Computed values

| Crystal | System | Method | Remark | Result |
|---|---|---|---|---|
| W-doped InGaZnO$_{4}$ (R3m, 4% of Ga sites, 4.9×10²⁰ cm⁻³) | Ga–Zn layer-segregated crystal, periodically repeated neutral dopant, fixed undoped r2SCAN cell, 3m-symmetric site, no spin–orbit coupling | TASK on r2SCAN geometries | the same calculation in HSE06 missed its lab check; another form is close in energy, and other methods may prefer it | Fermi level with the valence band maximum set to zero 3.382 eV; energy upshift ΔE of the fundamental absorption edge 0.718 eV; electron optical effective mass 0.373 mₑ; bare free-carrier plasmon energy 1.35 eV |
| GaN (hexagonal, P63mc) with 6.25% Hf occupancy on the Ga site (2.7×10²¹ cm⁻³) | periodic neutral impurities, r2SCAN lattice of the undoped host, spin-orbit coupling neglected | TASK on r2SCAN geometries | the same calculation in HSE06 missed its lab check; the Fermi level is uncertain | Fermi level with the valence band maximum set to zero 4.818 eV; energy upshift ΔE of the fundamental absorption edge 2.162 eV |
| ZnSe (F-43m) at a substitutional I doping level of 6.9×10²⁰ cm⁻³ (Se-site dopant fraction x = 3.12%) | periodic neutral impurities, r2SCAN lattice of the undoped host, spin-orbit coupling neglected | TASK on r2SCAN geometries | the same calculation in HSE06 missed its lab check; the sampled k-points may miss some valleys | Fermi level with the valence band maximum set to zero 3.829 eV; energy upshift ΔE of the fundamental absorption edge 1.138 eV; electron optical effective mass 0.413 mₑ; bare free-carrier plasmon energy 1.51 eV |
| In2O3 (Ia-3) with Ce on 3.12% of the In sites (9.5×10²⁰ cm⁻³) | periodic array of neutral dopants, site beside 6 O, at the undoped r2SCAN lattice, site symmetry 2, no spin-orbit coupling | r²SCAN | the same calculation in HSE06 missed its lab check; another form is close in energy, and other methods may prefer it; dopant states pin the Fermi level, so the carrier count is an estimate | Fermi level with the valence band maximum set to zero 2.537 eV; energy upshift ΔE of the fundamental absorption edge 0.897 eV |
| Zr-doped InGaZnO$_{4}$ (R3m, 4% of In sites, 4.9×10²⁰ cm⁻³) | periodically doped crystal, Ga and Zn segregated by layer, neutral dopants, cell held at the pristine r2SCAN size and shape, no spin-orbit interaction | TASK on r2SCAN geometries | the same calculation in HSE06 missed its lab check | Fermi level with the valence band maximum set to zero 3.388 eV; energy upshift ΔE of the fundamental absorption edge 0.726 eV; electron optical effective mass 0.371 mₑ; bare free-carrier plasmon energy 1.35 eV |
| ZnTe (F-43m) at a substitutional Br doping level of 5.6×10²⁰ cm⁻³ (Te-site dopant fraction x = 3.12%) | periodically repeated neutral impurity, at the pure host's r2SCAN+rVV10 lattice constants, SOC not included | TASK on r2SCAN geometries | the same calculation in HSE06 missed its lab check; the Fermi level is uncertain; the sampled k-points may miss some valleys | Fermi level with the valence band maximum set to zero 3.105 eV; energy upshift ΔE of the fundamental absorption edge 0.520 eV |
| c-BN:Sn (F-43m) with Sn_B on 3.12% of B sites, 2.7×10²¹ cm⁻³ | periodic neutral impurities, r2SCAN lattice of the undoped host, spin-orbit coupling neglected | r²SCAN | the same calculation in HSE06 missed its lab check | Fermi level with the valence band maximum set to zero 5.486 eV; electron optical effective mass 0.484 mₑ; bare free-carrier plasmon energy 2.75 eV |
| Si-doped InGaZnO$_{4}$ (R3m, 4% of Zn sites, 4.9×10²⁰ cm⁻³) | crystalline, Ga and Zn in distinct layers, ordered neutral dopants, lattice constants fixed at pristine r2SCAN values, dopant site symmetry m, SOC neglected | TASK on r2SCAN geometries | the same calculation in HSE06 missed its lab check | Fermi level with the valence band maximum set to zero 3.650 eV; energy upshift ΔE of the fundamental absorption edge 0.988 eV; electron optical effective mass 0.424 mₑ; bare free-carrier plasmon energy 1.79 eV |